{"formula": "cubic Cu (copper)", "sg": "Fm-3m", "case": "isolated 1.24 nm thick (111) slab, 6 atomic layers, with 9 Cl atoms/nm² adsorbed in an ordered layer on the top face, 300 K, current along [1-21]", "xc": "r2SCAN meta-GGA", "remark": "not checked against measurements; the adsorbed atoms are so close that they probably repel and overlap", "ballistic conductance per width (Fermi level shifted by -0.2 eV) [G₀/nm]": 17.2, "ballistic conductance per width (Fermi level shifted by -0.1 eV) [G₀/nm]": 17.7, "ballistic conductance per width (Fermi level shifted by +0.1 eV) [G₀/nm]": 16.7, "ballistic conductance per width (Fermi level shifted by +0.2 eV) [G₀/nm]": 16.1}
{"formula": "reaction Si2H6* → 2 SiH3* on Si-terminated MnP-type RhSi(011) (axes b < a < c) precovered with 4.4 PF3 per nm²", "case": "1.58 nm² cell", "xc": "r2SCAN+rVV10//rev-vdW-DF2", "remark": "not checked against measurements; an adsorbed state may be short-lived", "reaction energy (each species adsorbed separately) [eV]": -1.00}
{"formula": "amorphous indium zinc oxide with an atomic In:Zn ratio of 1:5", "case": "Zn atom (bonded to 4 O; 3.07 Å from the defect) at interstitial H (charge -1; as H on metal; nearest metals Zn at 1.7 Å, Zn at 1.8 Å, Zn at 2.2 Å, Zn at 2.7 Å and Zn at 2.7 Å)", "xc": "HSE06 on r2SCAN geometries", "remark": "such values missed their lab check; a learned potential made the glass; usually not the lowest form at this charge", "quadrupole coupling C_Q of ⁶⁷Zn [MHz]": -6.6}
{"formula": "amorphous indium gallium oxide with an atomic In:Ga ratio of 1:1", "case": "In atom (neighbours O at 2.01, 2.06, 2.09, 2.27 and 2.54 Å; nearest metal Ga at 3.30 Å; 3.92 Å from the defect) at an O vacancy with one H 3.2 Å away (charge 0; as H on metal; the missing O was bonded to 1 In and 2 Ga; the metals nearest to the vacant site are In at 1.6 Å, Ga at 2.0 Å, Ga at 2.7 Å, Ga at 3.5 Å and In at 3.7 Å)", "xc": "r2SCAN meta-GGA", "remark": "not checked against measurements; a learned potential made the glass; this method's Ga and In couplings were 30 to 70% too small in two measured radicals; the isotropic part lacks core polarization; this form is never the stable one in HSE06", "isotropic ¹¹⁵In hyperfine coupling [MHz]": 66.0, "principal ¹¹⁵In hyperfine value (smallest in size) [MHz]": 63.9, "principal ¹¹⁵In hyperfine value (middle in size) [MHz]": 64.2, "principal ¹¹⁵In hyperfine value (largest in size) [MHz]": 70.0}
{"formula": "α-cristobalite SiO2(101) with a surface OCH3 density of 4.9 nm⁻²", "case": "etch step (*O)3Si(OCH3) + HF(g) + NH3(g) → (*O)2SiF(OCH3) + *OH + NH3(g) (HF breaking the Si-O back bond, with NH3 as the proton's relay), 1.63 nm² cell", "xc": "rev-vdW-DF2//r2SCAN+rVV10", "remark": "r2SCAN+rVV10 missed its lab check on barriers", "activation barrier (from the adsorbed state) [eV]": 1.00, "transition-state energy (relative to the separated reactants) [eV]": -0.07, "reverse barrier (from an intermediate) [eV]": 0.13}
{"formula": "trigonal W2C (ditungsten carbide)", "sg": "P-31m", "case": "In in solid solution, rich limits set by the pure elements or spontaneous vacancies, ignoring other compounds", "xc": "r2SCAN meta-GGA", "remark": "this method missed its lab check; this route is in doubt", "equilibrium activation energy of diffusion by W vacancies, from its most stable site (W-rich) [eV]": 4.15, "equilibrium activation energy of diffusion by W vacancies, from its most stable site (C-rich) [eV]": 4.11}
{"formula": "pristine (110) face of NiAl", "case": "ordered monolayer of the amine C8H19N (R-NH2 → RNH2*, R = octyl), 3.46 molecules per nm², 2 per cell", "xc": "rev-vdW-DF2", "remark": "this kind of calculation missed its lab check", "monolayer thickness (from the uncoated surface's top atom to the molecules', not counting H) [Å]": 8.1}
{"formula": "amorphous indium gallium oxide with an atomic In:Ga ratio of 3:1", "case": "In atom (bonded to 6 O; to 5 O without the defect; 2.56 Å from the defect) at interstitial H (charge -1; as a hydroxyl; nearest metals In at 2.6 Å, In at 2.6 Å, In at 2.7 Å, In at 2.7 Å and In at 3.1 Å)", "xc": "LAK on r2SCAN geometries", "remark": "such values missed their lab check, which had only other elements; a learned potential made the glass; metals trap two of the electrons, and in HSE06 such forms are almost never as stable as charge +1; includes a lasting rearrangement of the glass", "quadrupole coupling C_Q of ¹¹⁵In [MHz]": 245}
{"formula": "W (tungsten)", "sg": "Im-3m", "case": "ordered alloy formed by replacing 1 out of every 16 W atoms with Ge, neutral W15Ge cell of symmetry Pm-3m, in tension along [100], other stresses relaxed", "xc": "r2SCAN meta-GGA", "volume change (at 1% tensile strain) [%]": 0.4, "volume change (at 2.5% tensile strain) [%]": 1.0, "volume change (at 5% tensile strain) [%]": 2.0, "volume change (at 7.5% tensile strain) [%]": 2.9, "volume change (at 10% tensile strain) [%]": 3.4, "volume change (at 12.5% tensile strain) [%]": 3.9}
{"formula": "ferroelectric lithium niobate", "sg": "R3c", "case": "palladium on the lithium site", "xc": "HSE06 hybrid DFT", "remark": "this charge state isn't settled", "distance from the Pd atom to its nearest neighbour, O (charge +5) [Å]": 1.94, "displacement of the Pd atom from the lattice site (charge +5) [Å]": 0.31, "distance from the Pd atom to its nearest neighbour, O (charge +4) [Å]": 1.94, "displacement of the Pd atom from the lattice site (charge +4) [Å]": 0.27, "distance from the Pd atom to its nearest neighbour, O (charge +3) [Å]": 1.97, "displacement of the Pd atom from the lattice site (charge +3) [Å]": 0.25}
{"formula": "GaP:O (F-43m, N_O = 3.9×10²⁰ cm⁻³, 1.56% of P sites)", "case": "periodic array of neutral dopants, at the undoped r2SCAN lattice, no spin-orbit coupling", "xc": "r2SCAN meta-GGA", "remark": "not checked against measurements", "shift of the valence band edge on doping (aligned at the host's cores) [eV]": -0.033, "spectral weight kept by the valence band edge [%]": 96, "share of the valence band edge on O [%]": 0.4, "shift of the conduction band edge on doping (aligned at the host's cores) [eV]": 0.028, "spectral weight kept by the conduction band edge [%]": 96, "share of the conduction band edge on O [%]": 0.1}
{"formula": "amorphous 1:4:1 indium-gallium-zinc oxide", "case": "O atom (bonded to 3 Ga at 1.82 to 1.93 Å), defect-free, quenched sample 8", "xc": "r2SCAN with semicore states", "remark": "such values missed their lab check; a learned potential made the glass", "quadrupole coupling C_Q of ¹⁷O [MHz]": 4.84}
{"formula": "ordered Hf0.5Zr0.5O2", "sg": "Pc", "case": "carbon–yttrium defect pair (C_O–Y_Hf), polar orthorhombic phase, Hf and Zr in alternate (001) planes, charge +1, on the O site with 2 Zr at 2.04 to 2.16 Å and 1 Hf at 2.13 Å", "xc": "r2SCAN meta-GGA", "Bader charge of O (one atom 2.3 Å from the defect's centre) [e]": -1.22, "Bader charge of O (one atom 2.4 Å from the defect's centre) [e]": -1.35, "Bader charge of Zr (one atom 2.4 Å from the defect's centre) [e]": 2.45, "Bader charge of O (one atom 2.5 Å from the defect's centre) [e]": -1.33, "Bader charge of Zr (one atom 2.5 Å from the defect's centre) [e]": 2.56, "Bader charge of O (one atom 2.6 Å from the defect's centre) [e]": -1.35}
{"formula": "GaN (gallium nitride)", "case": "aluminum–lithium defect pair (Al_Ga–Li_Ga), charge 0, spin 1, about C1 symmetry, nucleus: Ga with 4 N at 1.92 to 1.96 Å, 1.96 Å from the atom with the most spin", "xc": "DD-PBE0 on HSE06 geometries", "remark": "the isotropic part lacks core polarization", "isotropic ⁶⁹Ga hyperfine coupling a [MHz]": -45.1, "axial ⁶⁹Ga hyperfine coupling b (A∥ = a + 2b) [MHz]": 1.16}
{"formula": "bare Pt(111)", "case": "O atom (bonded to O, and to 2 Pt of the surface) of intact adsorbed O2, coverage 0.94 per nm²", "xc": "r2SCAN ΔSCF on r2SCAN+rVV10 geometries", "remark": "not checked against measurements", "core-level O 1s binding-energy shift (relative to O bonded to 2 H in gaseous H2O, after adding the adsorbate-free surface's work function) [eV]": -2.82, "initial-state part of the O 1s shift (relative to O bonded to 2 H in gaseous H2O, after adding the adsorbate-free surface's work function) [eV]": 3.84, "final-state (screening) part of the O 1s shift (relative to O bonded to 2 H in gaseous H2O, after adding the adsorbate-free surface's work function) [eV]": -6.66}
{"formula": "GaSb (gallium antimonide)", "case": "fluorine at an interstitial site, in the lowest form on its migration path", "xc": "HSE06 hybrid DFT", "remark": "not checked against measurements", "lowest principal value of the elastic dipole (positive if it expands the crystal) (charge -1, Fermi level at the valence band top) [eV]": 0.7, "middle principal value of the elastic dipole (positive if it expands the crystal) (charge -1, Fermi level at the valence band top) [eV]": 1.6, "highest principal value of the elastic dipole (positive if it expands the crystal) (charge -1, Fermi level at the valence band top) [eV]": 1.6}